formula; space group; method; electronic DOS in a window of about ±0.4 eV centered on the Fermi energy [states/eV per atom]; G_Hill [GPa]; E_VRH [GPa]; stiffness matrix element C11 [GPa]; stiffness matrix element C12 [GPa]; stiffness matrix element C13 [GPa]
tetragonal Ca2ScPd4Ge3; P-4m2, #115; HSE06; 0.415; 27.83; 75.81; 126.4; 50.80; 89.72